Within harmonic transition-state theory on optB88-vdW//rev-vdW-DF2, the reaction Ru(dmbd)(CO)3* → Ru(CH3C(CH)C(CH2)CH3)(CO)3* + H* on Ru(0001) precovered with 10.1 H per nm² (1.59 nm² cell, dmbd: 2,3-dimethylbutadiene) (remark: the same calculation in rev-vdW-DF2 missed its lab check on clean surfaces' barriers; the search may have missed a lower arrangement of the layer; may be too fast, as any rise to the separated fragments isn't counted) is found to have a log10 of the rate constant of the forward reaction in s⁻¹ at 200 °C of 6.8, a log10 of the rate constant of the forward reaction in s⁻¹ at 300 °C of 8.0, a log10 of the rate constant of the forward reaction in s⁻¹ at 400 °C of 8.8 and a log10 γ (reaction probability per gas-phase collision with the surface, no blocking by the layer, 300 °C) of 0.0.
the reaction NH3* + F* → NH2* + HF* on Mo(111) was studied in harmonic transition-state theory on rev-vdW-DF2 (remark: this method missed its lab check on barriers; a lower minimum lies just before the saddle), where its log10(k_f/s⁻¹) at 200 °C, per site at unit coverages equals 2.7, its log10(k_f/s⁻¹) at 300 °C, per site at unit coverages equals 4.3 and its log10(k_f/s⁻¹) at 400 °C, per site at unit coverages equals 5.4.
the reaction Ir(acac)3* → Ir(CH3C(O)CC(CH3)O)(acac)2* + H* on Ir(111) precovered with 5.0 O per nm² (1.61 nm² cell, acac: acetylacetonate) was studied in harmonic transition-state theory on RPBE//rev-vdW-DF2 (remark: may be too fast, as any rise to the separated fragments isn't counted; the reactant is unbound in this method, so this means little), where its log10 of the rate constant of the forward reaction in s⁻¹ at 200 °C equals 3.9, its log10 of the rate constant of the forward reaction in s⁻¹ at 300 °C equals 5.5 and its log10 of the rate constant of the forward reaction in s⁻¹ at 400 °C equals 6.6.
the fragmentation of BH2OCH(CH2N(CH3)2)(CH3) adsorbed on Ni(111) into the surface species BH2 and 1-(dimethylamino)propan-2-olate (dmap: 1-dimethylamino-2-propoxide) was studied in harmonic transition-state theory on optB88-vdW//rev-vdW-DF2 (remark: the same calculation in rev-vdW-DF2 missed its lab check on barriers), where its log10 of the rate constant of the forward reaction in s⁻¹ at 200 °C equals 1.9, its log10 of the rate constant of the forward reaction in s⁻¹ at 300 °C equals 3.8, its log10 of the rate constant of the forward reaction in s⁻¹ at 400 °C equals 5.2, its log10 of the reverse rate constant in s⁻¹ at 300 °C, per site at unit coverages equals 6.8 and its base-10 logarithm of the reactive sticking coefficient at 300 °C equals 0.0.
Within harmonic transition-state theory on r2SCAN+rVV10//rev-vdW-DF2, the reaction Ru(Me-amd)(CO)2* → Ru(CO)2* + Me-amd* on Al-terminated RuAl(100) (Me-amd: N,N'-dimethylacetamidinate) (remark: the same calculation in rev-vdW-DF2 missed its lab check on barriers; no saddle, as the path falls straight to the products) is found to have a log10 of the rate constant of the forward reaction in s⁻¹ at 200 °C of 11.0, a log10 of the rate constant of the forward reaction in s⁻¹ at 300 °C of 11.6, a log10 of the rate constant of the forward reaction in s⁻¹ at 400 °C of 12.0 and a log10 of the reverse rate constant in s⁻¹ at 300 °C, per site at unit coverages of 5.7.
Within harmonic transition-state theory on optB88-vdW//rev-vdW-DF2, the reaction TaF5* + SiCl3* → TaF4* + SiCl3F* on Si-terminated TaSi2(10-12) (remark: the same calculation in rev-vdW-DF2 missed its lab check on barriers; further bonds break past the saddle) is found to have a log10(k_f/s⁻¹) at 200 °C, per site at unit coverages of 2.1, a log10(k_f/s⁻¹) at 300 °C, per site at unit coverages of 3.8, a log10(k_f/s⁻¹) at 400 °C, per site at unit coverages of 5.0 and a log10 of the reverse rate constant in s⁻¹ at 300 °C, per site at unit coverages of 5.2.
Within harmonic transition-state theory on rev-vdW-DF2, the reaction Rh(Me-amd)(CO)2* + H* → Rh(CO)2* + HMe-amd* on Rh(111) (HMe-amd: N,N'-dimethylacetamidine, Me-amd: N,N'-dimethylacetamidinate) (remark: this method missed its lab check on barriers; DFT didn't follow the whole path) is found to have a log10(k_f/s⁻¹) at 200 °C, per site at unit coverages of 4.3, a log10(k_f/s⁻¹) at 300 °C, per site at unit coverages of 5.9, a log10(k_f/s⁻¹) at 400 °C, per site at unit coverages of 7.0 and a log10 of the reverse rate constant in s⁻¹ at 300 °C, per site at unit coverages of 8.1.
the surface reaction CH2(a) → CH(a) + H(a) on the N termination of ε-TaN(10-11) was studied in harmonic transition-state theory on rev-vdW-DF2 (remark: this method missed its lab check on barriers), where its log10 of the rate constant of the forward reaction in s⁻¹ at 200 °C equals 9.6, its log10 of the rate constant of the forward reaction in s⁻¹ at 300 °C equals 10.2, its log10 of the rate constant of the forward reaction in s⁻¹ at 400 °C equals 10.6 and its log10 of the reverse rate constant in s⁻¹ at 300 °C, per site at unit coverages equals 3.5.